Relaxed structures from a DFT study of a Ga vacancy near the interface of Al2SiO5 on GaN(0001)

They can include metastable forms and reference structures, such as a clean host or a free molecule. Learned potentials proposed many of the starting structures, and made any amorphous part.

A periodic cell (Al30Ga74H4N75O76Si15, charge +4, net moment 1 μB), relaxed in r2SCAN:
274
Lattice="11.4785 0 0 -0.4415 11.47 0 0.5053 -0.5656 23.5528" pbc="T T T"
N 3.58 0.903 0.02
N 0.461 1.648 0.048
N 7.238 8.598 0.037
N 0.996 10.122 0.037
N 2.685 3.943 0.06
N 8.064 5.53 0.134
N 10.282 7.838 0.063
N 9.379 10.845 0.093
Ga 8.452 0.694 0.478
Ga 5.372 1.459 0.48
Ga 7.549 3.665 0.471
Ga 4.488 4.485 0.538
Ga 9.92 5.99 0.51
Ga 6.656 6.845 0.543
Ga 3.622 7.524 0.489
Ga 10.684 2.988 0.604
Ga 1.413 5.275 0.581
Ga 0.592 8.323 0.629
Ga 5.85 9.817 0.556
Ga 2.82 10.533 0.559
Ga 2.236 2.172 0.654
Ga 8.929 9.058 0.716
Ga -0.329 11.364 0.693
N 8.462 0.663 2.484
N 5.395 1.404 2.484
N 7.584 3.691 2.511
N 4.497 4.46 2.53
N 3.608 7.546 2.517
N 2.763 10.595 2.546
N 2.285 2.169 2.596
N 10.682 2.963 2.578
N 1.422 5.278 2.564
N 9.835 6.027 2.564
N 6.702 6.777 2.59
N 0.561 8.32 2.579
N 5.868 9.821 2.583
N -0.352 11.36 2.626
Ga 8.044 5.495 2.733
N 8.922 9.068 2.67
Ga 8.92 2.433 3.129
Ga 5.803 3.191 3.111
Ga 4.915 6.252 3.095
Ga 6.713 0.15 3.159
Ga 3.631 0.901 3.168
Ga 0.525 1.682 3.218
Ga 2.735 3.969 3.154
Ga 11.152 4.737 3.162
Ga 1.881 7.045 3.198
Ga 10.286 7.816 3.185
Ga 7.157 8.52 3.221
Ga 4.073 9.316 3.157
Ga 1.008 10.108 3.203
Ga 9.349 10.884 3.189
N 4.715 6.212 5.038
N 6.725 0.142 5.144
N 3.612 0.921 5.143
N 8.927 2.456 5.109
N 5.803 3.205 5.098
N 2.734 3.961 5.136
N 11.14 4.747 5.131
N 4.072 9.342 5.148
N 0.522 1.702 5.178
N 1.857 7.058 5.17
N 10.291 7.864 5.153
N 0.992 10.142 5.167
N 9.365 10.892 5.151
N 7.158 8.428 5.333
Ga 11.587 -0.071 5.828
Ga 8.484 0.644 5.805
Ga 5.347 1.394 5.78
Ga 2.294 2.192 5.809
Ga 10.69 2.969 5.796
Ga 4.486 4.466 5.777
Ga 1.479 5.258 5.785
Ga 3.621 7.591 5.801
Ga 0.612 8.391 5.822
Ga 9.03 9.151 5.837
Ga 5.775 9.87 5.849
Ga 2.748 10.624 5.824
Ga 7.492 3.388 5.851
Ga 10.161 6.151 5.863
N 7.239 7.18 5.951
N 7.073 7.086 7.209
N 8.484 0.724 7.743
N 5.362 1.501 7.72
N 10.685 2.995 7.731
N 7.572 3.761 7.686
N 4.483 4.523 7.723
N 1.432 5.289 7.729
N 9.861 6.068 7.705
N 3.628 7.596 7.744
N 8.963 9.166 7.749
N 11.566 -0.069 7.787
N 2.293 2.211 7.778
N 0.56 8.39 7.768
N 5.781 9.937 7.767
N 2.738 10.632 7.787
Ga 8.081 5.541 8.204
Ga 7.169 8.759 8.348
Ga 6.698 0.262 8.376
Ga 3.624 0.935 8.442
Ga 0.516 1.711 8.419
Ga 8.953 2.487 8.415
Ga 5.777 3.264 8.414
Ga 2.695 3.984 8.433
Ga 11.173 4.745 8.393
Ga 1.823 7.078 8.419
Ga 10.279 7.888 8.398
Ga 4.599 6.212 8.541
Ga 4.039 9.364 8.476
Ga 0.984 10.175 8.501
Ga 9.366 10.938 8.465
N 8.022 5.594 10.11
N 7.111 8.585 10.237
N 6.692 0.256 10.277
N 8.92 2.524 10.343
N 5.787 3.294 10.327
N 11.141 4.774 10.303
N 1.862 7.064 10.333
N 10.28 7.851 10.295
N 3.623 0.935 10.398
N 0.478 1.716 10.363
N 2.709 4.034 10.386
N 4.895 6.277 10.384
N 4.041 9.312 10.405
N 9.29 10.885 10.419
N 0.96 10.198 10.492
Ga 9.803 6.071 10.817
Ga 2.261 2.221 10.922
Ga 7.573 3.839 10.852
Ga 6.696 6.811 10.867
Ga 5.814 9.908 10.908
Ga 8.416 0.734 11.005
Ga 5.386 1.482 10.98
Ga 10.679 3.03 11.022
Ga 1.383 5.32 11.045
Ga 0.554 8.352 10.97
Ga 8.876 9.046 11.012
Ga 11.473 -0.038 11.09
Ga 4.465 4.509 11.121
Ga 3.576 7.565 11.176
Ga 2.789 10.615 11.165
H 8.907 8.63 12.474
O 9.752 5.728 12.622
O 6.826 6.427 12.631
O 6.097 10.368 12.588
O 7.557 3.867 12.693
O 0.954 8.216 12.741
O 5.464 1.837 12.819
O 2.222 2.095 12.764
O 11.09 0.386 12.919
O 8.36 1.104 12.851
O 11.078 3.17 12.886
O 4.133 4.154 12.945
O 1.085 5.456 12.914
O 3.53 7.01 12.899
O 3.335 10.4 12.898
Al 7.125 2.284 13.431
Al 8.198 5.454 13.495
Al 0.603 1.806 13.553
Al 3.856 2.232 13.632
Al 10.987 4.833 13.583
Al 9.513 0.178 13.91
Al 2.137 6.589 13.851
O 8.169 10.077 14.042
Si 6.48 10.085 14.099
Si 0.563 8.831 14.185
Al 6.332 7.045 14.262
O 1.322 10.229 14.432
Si 2.875 10.78 14.393
Si 4.285 4.746 14.489
O 10.498 8.819 14.474
O 3.465 0.877 14.639
O 8.105 6.992 14.604
O 5.934 8.657 14.588
O 9.105 4.464 14.694
O 5.588 5.577 14.821
Al 8.844 8.591 14.878
O 6.494 -0.261 15.143
O 7.194 2.49 15.092
O 2.962 5.492 15.142
O 1.221 7.582 15.085
O 0.802 1.786 15.218
O 4.108 3.232 15.157
O 11.288 5.325 15.349
O 9.758 0.762 15.475
O 3.565 10.271 15.847
Si 9.842 4.795 16.064
Al 0.171 6.811 16.43
O 8.611 9.164 16.451
Al 5.633 -0.378 16.643
Al 1.094 0.89 16.607
Si 6.728 2.458 16.583
O 5.364 1.533 16.832
Al 3.7 2.401 16.787
O 10.128 3.445 16.947
O 9.612 6.146 16.94
O 0.772 10.631 16.892
Al 9.519 1.301 17.042
Al 2.771 5.047 17.03
O 1.752 3.541 17.085
O 6.666 3.909 17.237
O 2.729 1.008 17.313
O 11.16 8.187 17.375
Al 2.669 10.66 17.397
O 7.813 1.608 17.533
O 1.476 6.217 17.46
O 4.049 3.902 17.75
O 3.894 6.624 17.725
O 6.689 6.808 17.73
O 6.531 10.125 17.75
Al 11.706 3.271 17.822
O 11.301 1.406 17.923
Si 8.137 9.681 17.85
Si 0.4 9.452 17.965
O 9.379 -0.299 18.227
Al 8.407 6.747 18.224
O 2.033 9.084 18.194
O 4.226 10.826 18.212
Si 5.316 6.918 18.54
Al 2.424 7.364 18.47
Al 5.6 4.101 18.591
O 8.411 8.447 18.879
Al 5.446 10.082 19.219
O 11.252 10.181 19.228
Al 10.755 0.127 19.267
O 11.317 4.088 19.339
O 8.802 5.327 19.288
O 4.958 8.313 19.331
Al 7.536 1.704 19.372
O 9.143 2.543 19.505
O 6.214 2.818 19.642
O 5.407 5.591 19.564
Si 9.7 4.104 19.725
O 7.102 0.055 19.943
O 2.06 6.99 20.07
O 10.672 0.883 20.914
O 5.36 10.031 21.099
O 1.761 -0.377 21.302
O 1.409 2.546 21.273
O 2.325 4.713 21.267
O 9.386 7.283 21.31
O 7.632 1.908 21.369
O 4.603 2.59 21.407
O 10.032 3.829 21.36
Al 0.441 4.211 21.418
O 6.364 7.477 21.358
O 2.945 9.041 21.381
O 8.06 9.875 21.37
Al 9.414 2.118 21.511
Si 6.228 2.905 21.478
O 6.704 4.447 21.53
Al 5.675 5.851 21.459
O 0.276 6.013 21.474
Si 2.423 6.337 21.482
O 4.058 6.66 21.514
Al 4.623 8.423 21.476
O 0.23 8.649 21.458
Si 6.761 10.81 21.476
Al 7.938 8.148 21.646
Al 0.828 0.975 21.736
Al 3.036 3.187 21.752
Si 10.878 7.313 21.837
Si 1.528 9.585 21.801
H 4.04 0.338 22.551
H 9.882 10.195 22.625
H 8.524 4.968 22.66
N 7.176 -0.368 23.278
N 9.458 1.9 23.427
N 6.293 2.657 23.424
N 2.309 6.502 23.362
N 11.697 4.14 23.47
N 5.459 5.69 23.535
N 4.64 8.722 23.498

A periodic cell (Al30Ga74H4N75O76Si15, charge +2, net moment 1 μB), relaxed in r2SCAN:
274
Lattice="11.4785 0 0 -0.4415 11.47 0 0.5053 -0.5656 23.5528" pbc="T T T"
N 3.566 0.896 0.024
N 0.979 10.115 0.043
N 0.445 1.637 0.056
N 2.67 3.938 0.066
N 8.047 5.523 0.129
N 10.261 7.831 0.072
N 7.218 8.581 0.051
N 9.359 10.829 0.108
Ga 8.438 0.685 0.498
Ga 5.36 1.454 0.49
Ga 7.537 3.662 0.485
Ga 9.895 5.984 0.538
Ga 3.61 7.513 0.525
Ga 10.671 2.981 0.624
Ga 4.477 4.485 0.561
Ga 1.4 5.272 0.602
Ga 6.631 6.828 0.583
Ga 0.576 8.313 0.644
Ga 5.835 9.798 0.589
Ga 2.805 10.526 0.58
Ga 2.223 2.167 0.67
Ga -0.348 11.353 0.713
Ga 8.903 9.043 0.754
N 8.45 0.652 2.495
N 5.386 1.39 2.483
N 7.573 3.681 2.509
N 4.485 4.45 2.527
N 3.591 7.537 2.513
N 2.27 2.16 2.601
N 10.668 2.957 2.588
N 1.403 5.272 2.57
N 9.813 6.019 2.573
N 6.676 6.763 2.591
N 0.54 8.312 2.584
N 5.858 9.8 2.597
N 2.747 10.587 2.551
N -0.372 11.349 2.638
N 8.891 9.05 2.696
Ga 8.016 5.49 2.769
Ga 8.904 2.424 3.15
Ga 5.787 3.184 3.127
Ga 6.699 0.13 3.181
Ga 3.62 0.893 3.181
Ga 0.512 1.673 3.238
Ga 2.728 3.966 3.179
Ga 11.134 4.735 3.189
Ga 4.883 6.237 3.215
Ga 1.871 7.041 3.223
Ga 10.268 7.809 3.218
Ga 4.057 9.3 3.178
Ga 0.993 10.097 3.223
Ga 9.33 10.865 3.222
Ga 7.129 8.479 3.304
N 3.604 0.912 5.147
N 8.911 2.453 5.122
N 5.796 3.188 5.094
N 2.705 3.944 5.14
N 11.098 4.755 5.148
N 4.803 6.234 5.081
N 4.054 9.334 5.146
N 6.717 0.109 5.155
N 0.506 1.691 5.191
N 1.821 7.064 5.172
N 10.275 7.863 5.171
N 0.979 10.135 5.178
N 9.351 10.87 5.175
N 7.159 8.385 5.411
Ga 4.488 4.534 5.739
Ga 11.569 -0.086 5.84
Ga 8.472 0.633 5.813
Ga 5.347 1.385 5.779
Ga 2.289 2.193 5.814
Ga 10.68 2.97 5.804
Ga 1.466 5.266 5.782
Ga 3.652 7.528 5.761
Ga 0.595 8.378 5.838
Ga 2.747 10.606 5.825
Ga 7.477 3.415 5.858
Ga 10.079 6.154 5.881
Ga 8.966 9.107 5.86
Ga 5.778 9.8 5.855
N 7.201 7.066 6.038
N 6.856 6.983 7.435
N 5.382 1.495 7.718
N 10.7 3 7.74
N 7.6 3.78 7.695
N 4.514 4.539 7.696
N 1.442 5.293 7.728
N 9.869 6.074 7.736
N 3.643 7.604 7.717
N 11.578 -0.066 7.801
N 8.5 0.724 7.751
N 2.312 2.226 7.781
N 0.579 8.386 7.786
N 8.975 9.153 7.785
N 5.814 9.919 7.779
N 2.749 10.639 7.787
Ga 8.066 5.597 8.235
Ga 4.939 6.324 8.29
Ga 6.712 0.244 8.366
Ga 3.639 0.942 8.425
Ga 0.539 1.72 8.413
Ga 8.96 2.498 8.405
Ga 5.79 3.279 8.379
Ga 2.761 4.029 8.393
Ga 11.186 4.76 8.389
Ga 1.899 7.076 8.39
Ga 10.302 7.885 8.418
Ga 7.186 8.697 8.371
Ga 4.059 9.353 8.447
Ga 1 10.169 8.496
Ga 9.375 10.925 8.466
N 8.067 5.59 10.155
N 6.717 0.263 10.273
N 8.949 2.526 10.341
N 5.819 3.296 10.303
N 11.172 4.779 10.315
N 4.97 6.295 10.264
N 1.903 7.074 10.314
N 10.318 7.844 10.33
N 7.149 8.6 10.281
N 3.645 0.94 10.388
N 0.508 1.722 10.366
N 2.75 4.038 10.356
N 4.072 9.326 10.388
N 9.316 10.89 10.43
N 0.986 10.198 10.501
Ga 7.598 3.839 10.843
Ga 9.829 6.064 10.849
Ga 2.296 2.237 10.898
Ga 6.723 6.813 10.87
Ga 5.842 9.915 10.902
Ga 8.439 0.742 10.99
Ga 5.408 1.495 10.952
Ga 10.705 3.031 11.006
Ga 4.509 4.553 11.036
Ga 1.44 5.327 10.98
Ga 0.604 8.346 10.967
Ga 8.91 9.049 11.027
Ga 11.499 -0.034 11.08
Ga 3.655 7.54 11.085
Ga 2.822 10.618 11.143
H 8.965 8.645 12.493
O 6.847 6.428 12.643
O 6.066 10.397 12.593
O 7.578 3.866 12.686
O 9.786 5.692 12.679
O 8.373 1.123 12.842
O 5.474 1.844 12.799
O 2.247 2.114 12.752
O 3.593 7.045 12.847
O 1.013 8.208 12.76
O 11.106 0.402 12.917
O 11.11 3.184 12.892
O 4.177 4.188 12.898
O 1.177 5.482 12.866
O 3.336 10.457 12.897
Al 7.13 2.295 13.412
Al 0.631 1.808 13.536
Al 11.128 4.861 13.507
Al 8.197 5.453 13.514
Al 3.881 2.259 13.604
Al 2.175 6.675 13.785
Al 9.523 0.209 13.902
O 8.164 10.116 14.022
Si 6.475 10.108 14.092
Si 0.578 8.845 14.189
Al 6.352 7.071 14.254
Si 4.295 4.786 14.439
O 10.511 8.883 14.446
O 1.345 10.238 14.444
Si 2.889 10.819 14.392
O 8.127 7.051 14.596
O 5.938 8.677 14.585
O 3.482 0.919 14.653
O 5.588 5.615 14.822
Al 8.854 8.643 14.849
O 8.815 4.487 14.857
O 7.144 2.435 15.08
O 4.11 3.272 15.124
O 2.968 5.532 15.094
O 1.191 7.568 15.08
O 6.494 -0.258 15.158
O 0.814 1.767 15.204
O 11.208 5.289 15.276
O 9.756 0.786 15.475
O 3.568 10.297 15.849
Si 9.781 4.784 16.049
Al 0.119 6.788 16.423
O 8.631 9.226 16.424
Al 1.088 0.885 16.602
Si 6.707 2.454 16.575
Al 5.632 -0.37 16.65
Al 3.685 2.401 16.734
O 5.342 1.533 16.834
O 10.117 3.424 16.919
O 0.778 10.63 16.892
Al 9.513 1.361 17.031
O 1.741 3.555 17.021
Al 2.774 5.057 16.974
O 9.686 6.145 16.961
O 6.641 3.903 17.229
O 2.721 1.016 17.311
O 1.463 6.209 17.424
O 11.164 8.192 17.365
Al 2.669 10.667 17.4
O 7.795 1.609 17.528
O 4.026 3.896 17.723
O 3.888 6.62 17.706
O 6.703 6.798 17.734
Al 11.709 3.281 17.786
Si 8.148 9.703 17.833
O 6.535 10.13 17.752
O 11.31 1.416 17.913
Si 0.402 9.452 17.962
O 9.373 -0.276 18.23
Al 8.425 6.749 18.225
O 2.034 9.078 18.192
O 4.225 10.824 18.219
Si 5.317 6.906 18.527
Al 2.409 7.347 18.453
Al 5.571 4.084 18.583
O 8.438 8.455 18.839
Al 5.446 10.067 19.219
O 11.249 10.192 19.217
Al 10.754 0.142 19.258
O 11.314 4.088 19.297
O 8.808 5.316 19.275
O 4.963 8.306 19.302
Al 7.529 1.701 19.375
O 9.144 2.536 19.478
O 6.198 2.807 19.634
O 5.39 5.581 19.551
Si 9.71 4.091 19.706
O 7.095 0.051 19.959
O 2.039 6.968 20.053
O 10.666 0.883 20.912
O 5.341 10.018 21.095
O 1.745 -0.387 21.306
O 1.397 2.542 21.286
O 10.041 3.814 21.341
O 2.306 4.71 21.276
O 9.366 7.279 21.311
O 7.634 1.928 21.355
O 4.589 2.601 21.399
O 6.345 7.473 21.356
O 2.921 9.023 21.379
O 8.038 9.848 21.369
Al 9.411 2.112 21.523
Si 6.218 2.907 21.485
Al 0.432 4.21 21.465
O 6.694 4.449 21.515
Al 5.656 5.847 21.474
O 0.252 6.008 21.474
Si 2.408 6.338 21.48
O 4.04 6.658 21.494
Al 4.605 8.418 21.509
O 0.21 8.641 21.461
Si 6.746 10.789 21.486
Al 0.818 0.969 21.749
Al 7.916 8.128 21.687
Al 3.024 3.187 21.766
Si 1.509 9.575 21.813
Si 10.855 7.306 21.852
H 4.024 0.329 22.555
H 9.864 10.173 22.642
H 8.503 4.969 22.657
N 7.164 -0.377 23.278
N 9.448 1.891 23.431
N 6.28 2.652 23.414
N 2.294 6.499 23.358
N 11.68 4.137 23.482
N 5.44 5.685 23.518
N 4.625 8.715 23.502

A periodic cell (Al30Ga74H4N75O76Si15, charge +1), relaxed in r2SCAN:
274
Lattice="11.4785 0 0 -0.4415 11.47 0 0.5053 -0.5656 23.5528" pbc="T T T"
N 3.608 0.907 0.043
N 5.008 6.27 0.017
N 0.493 1.637 0.065
N 2.732 3.951 0.108
N 8.106 5.524 0.088
N 10.3 7.826 0.096
N 7.253 8.568 0.082
N 1.011 10.117 0.058
N 9.396 10.832 0.105
Ga 8.476 0.697 0.494
Ga 5.405 1.476 0.506
Ga 7.603 3.706 0.549
Ga 10.711 2.977 0.641
Ga 4.54 4.511 0.611
Ga 1.448 5.28 0.637
Ga 9.903 5.974 0.618
Ga 3.671 7.515 0.566
Ga 5.871 9.801 0.596
Ga 2.834 10.54 0.598
Ga 2.265 2.178 0.697
Ga 6.739 6.782 0.66
Ga 0.608 8.312 0.671
Ga -0.317 11.357 0.727
Ga 8.943 9.047 0.766
N 8.485 0.645 2.482
N 5.419 1.424 2.495
N 7.641 3.696 2.525
N 2.318 2.189 2.627
N 10.721 2.948 2.587
N 4.558 4.517 2.611
N 1.468 5.281 2.589
N 9.868 5.997 2.583
N 3.675 7.534 2.596
N 0.584 8.309 2.609
N 5.876 9.822 2.588
N 2.766 10.608 2.565
N -0.345 11.35 2.649
N 6.814 6.72 2.651
N 8.928 9.047 2.701
Ga 6.733 0.155 3.175
Ga 3.662 0.916 3.202
Ga 0.554 1.674 3.249
Ga 8.95 2.414 3.161
Ga 5.869 3.211 3.159
Ga 2.792 3.995 3.207
Ga 11.195 4.726 3.203
Ga 5.041 6.298 3.238
Ga 1.917 7.044 3.242
Ga 10.294 7.779 3.232
Ga 4.081 9.338 3.198
Ga 1.012 10.098 3.243
Ga 9.351 10.857 3.237
Ga 8.136 5.432 3.277
Ga 7.146 8.495 3.277
N 6.72 0.155 5.138
N 8.964 2.41 5.114
N 5.908 3.277 5.118
N 11.198 4.719 5.146
N 3.649 0.959 5.16
N 0.568 1.667 5.196
N 2.831 4.043 5.168
N 1.9 7.063 5.188
N 10.228 7.752 5.175
N 4.019 9.401 5.154
N 0.962 10.103 5.189
N 9.313 10.804 5.186
N 5.178 6.503 5.313
N 6.958 8.361 5.326
Ga 7.712 3.8 5.671
Ga 9.773 5.923 5.693
Ga 11.546 -0.118 5.832
Ga 8.476 0.663 5.801
Ga 5.416 1.481 5.776
Ga 2.339 2.239 5.812
Ga 10.717 2.945 5.774
Ga 4.616 4.565 5.798
Ga 1.462 5.277 5.802
N 6.56 6.942 5.845
Ga 3.637 7.647 5.838
Ga 0.538 8.317 5.826
Ga 8.879 8.994 5.819
Ga 5.749 9.875 5.826
Ga 2.714 10.66 5.831
N 6.597 6.906 7.419
N 7.588 3.78 7.637
N 9.786 6.046 7.643
N 8.472 0.712 7.741
N 5.362 1.504 7.716
N 10.683 2.986 7.717
N 4.49 4.552 7.723
N 1.411 5.296 7.74
N 8.89 9.104 7.745
N 11.534 -0.082 7.791
N 2.289 2.235 7.776
N 3.584 7.621 7.761
N 0.527 8.374 7.771
N 5.763 9.929 7.756
N 2.705 10.655 7.79
Ga 7.992 5.589 8.177
Ga 8.918 2.508 8.345
Ga 5.815 3.285 8.336
Ga 11.12 4.77 8.329
Ga 10.237 7.828 8.337
Ga 7.094 8.641 8.297
Ga 6.689 0.245 8.351
Ga 3.619 0.957 8.415
Ga 0.506 1.711 8.389
Ga 2.73 4.031 8.393
Ga 4.879 6.335 8.351
Ga 1.839 7.079 8.398
Ga 9.32 10.888 8.423
Ga 4.015 9.377 8.453
Ga 0.954 10.156 8.478
N 8.011 5.598 10.122
N 7.094 8.583 10.227
N 6.682 0.257 10.265
N 0.476 1.713 10.349
N 8.915 2.525 10.305
N 5.789 3.296 10.28
N 11.129 4.778 10.276
N 4.911 6.295 10.305
N 1.859 7.075 10.32
N 10.27 7.831 10.271
N 3.613 0.942 10.381
N 2.712 4.033 10.355
N 4.032 9.329 10.389
N 9.275 10.876 10.396
N 0.947 10.19 10.488
Ga 7.567 3.838 10.81
Ga 9.781 6.058 10.803
Ga 5.379 1.5 10.933
Ga 2.26 2.232 10.888
Ga 6.679 6.81 10.859
Ga 0.543 8.341 10.944
Ga 5.812 9.909 10.878
Ga 11.455 -0.043 11.048
Ga 8.412 0.744 10.955
Ga 10.669 3.029 10.964
Ga 4.475 4.539 11.025
Ga 1.392 5.322 10.956
Ga 8.862 9.031 10.967
Ga 3.603 7.548 11.099
Ga 2.782 10.621 11.132
H 8.909 8.642 12.443
O 9.757 5.693 12.646
O 6.82 6.434 12.636
O 6.027 10.346 12.585
O 2.214 2.108 12.747
O 7.549 3.864 12.662
O 0.953 8.207 12.742
O 8.335 1.112 12.82
O 5.444 1.841 12.789
O 11.068 0.392 12.894
O 11.078 3.178 12.866
O 4.147 4.182 12.894
O 1.149 5.474 12.852
O 3.554 7.071 12.867
O 3.304 10.463 12.887
Al 7.102 2.295 13.398
Al 0.592 1.799 13.514
Al 11.093 4.856 13.476
Al 8.172 5.453 13.483
Al 3.851 2.251 13.598
Al 2.142 6.658 13.785
Al 9.486 0.196 13.875
O 8.132 10.101 14.007
Si 6.444 10.09 14.085
Si 0.544 8.838 14.176
Al 6.333 7.063 14.251
Si 4.277 4.776 14.431
O 10.48 8.889 14.448
O 1.322 10.226 14.438
Si 2.863 10.813 14.385
O 8.109 7.043 14.586
O 5.92 8.665 14.61
O 3.447 0.913 14.651
O 8.797 4.485 14.822
O 5.57 5.604 14.814
Al 8.826 8.638 14.841
O 6.466 -0.267 15.146
O 7.114 2.431 15.071
O 4.092 3.266 15.121
O 2.954 5.528 15.09
O 1.155 7.557 15.07
O 0.771 1.734 15.187
O 11.195 5.269 15.255
O 9.713 0.761 15.454
O 3.548 10.29 15.842
Si 9.764 4.764 16.017
Al 0.106 6.764 16.426
O 8.619 9.223 16.418
Al 5.616 -0.368 16.646
Al 1.069 0.829 16.567
Si 6.681 2.448 16.571
Al 3.632 2.407 16.738
O 5.313 1.53 16.831
O 10.105 3.378 16.845
O 9.679 6.117 16.946
O 0.766 10.582 16.881
Al 9.496 1.363 17.005
O 1.778 3.523 16.955
Al 2.788 5.054 16.964
O 6.621 3.898 17.226
O 2.693 0.988 17.3
O 1.47 6.192 17.416
O 11.157 8.155 17.395
Al 2.659 10.644 17.399
O 7.781 1.609 17.523
Al 0.239 3.25 17.687
O 4.018 3.891 17.743
O 3.9 6.614 17.701
O 6.714 6.782 17.743
Si 8.149 9.698 17.832
O 6.535 10.132 17.758
O 11.308 1.395 17.872
Si 0.394 9.425 17.975
O 9.374 -0.281 18.226
Al 8.436 6.734 18.231
O 2.028 9.057 18.202
O 4.218 10.808 18.217
Si 5.326 6.896 18.535
Al 2.418 7.326 18.456
Al 5.57 4.079 18.598
O 8.449 8.446 18.83
Al 10.758 0.15 19.246
O 11.326 4.097 19.156
Al 5.449 10.06 19.222
O 11.249 10.192 19.217
O 8.839 5.31 19.282
O 4.976 8.298 19.302
Al 7.547 1.714 19.384
O 9.17 2.535 19.462
O 6.211 2.812 19.647
O 5.392 5.579 19.564
Si 9.773 4.085 19.665
O 7.116 0.06 19.976
O 2.096 6.94 20.063
O 10.704 0.89 20.904
O 5.359 10.015 21.097
O 1.772 -0.395 21.31
O 1.442 2.55 21.324
O 10.144 3.803 21.296
O 2.351 4.709 21.332
O 9.404 7.274 21.331
O 7.675 1.956 21.359
O 4.631 2.578 21.436
O 6.372 7.482 21.369
O 2.944 9.008 21.393
O 8.055 9.831 21.375
Al 9.453 2.128 21.529
Si 6.257 2.915 21.52
O 6.71 4.459 21.523
Al 5.692 5.859 21.512
O 0.313 6.013 21.5
Si 2.442 6.34 21.511
O 4.076 6.658 21.536
Al 4.632 8.418 21.537
O 0.242 8.632 21.474
Si 6.769 10.781 21.491
Al 0.485 4.214 21.579
Al 7.949 8.114 21.723
Al 0.853 0.968 21.757
Al 3.076 3.186 21.808
Si 1.536 9.571 21.831
Si 10.891 7.298 21.884
H 4.064 0.346 22.575
H 8.569 4.981 22.621
H 9.909 10.169 22.64
N 7.194 -0.369 23.276
N 9.491 1.905 23.431
N 6.336 2.676 23.448
N 2.344 6.506 23.4
N 11.722 4.146 23.525
N 4.652 8.72 23.527
